Computed values

With DFT-r2SCAN, we obtain for the monoclinic Y$_{9}$Co$_{8}$Ga$_{7}$(001) surface (Pm, no. 6) a surface energy σ of 1.3 J/m2.

With DFT-r2SCAN, we obtain for the tetragonal Mn$_{9}$Ag$_{2}$Al$_{5}$(001) surface (P4/mmm, no. 123) a surface energy σ of 1.2 J/m2.

With r²SCAN+rVV10, we obtain for the tetragonal BaInGeF(102) surface (P4/nmm, no. 129) a surface energy σ of 0.6 J/m2.

Calculations on the (110) surface of UCo2B2 (I4/mmm) (no spin) with DFT-PBEsol yield a surface energy σ of 2.7 J/m2.

Calculations on the (111) surface of TaIrSi (F-43m) with DFT-r2SCAN (remark: may be polar) yield a surface energy σ of 2.4 J/m2.

With r²SCAN+rVV10, we obtain for the rhombohedral Y$_{3}$IrO$_{6}$(21$\bar{3}$1) surface (R$\bar{3}$, no. 148) a surface energy σ of 1.5 J/m2.

With DFT-r2SCAN, we obtain for the monoclinic In$_{4}$Ga$_{2}$O$_{9}$(010) surface (C2/c, no. 15) a surface energy σ of 1.2 J/m2.

With DFT-r2SCAN, we obtain for the (100) surface of LaNiN3 (C2/m) (no spin) a surface energy σ of 0.3 J/m2.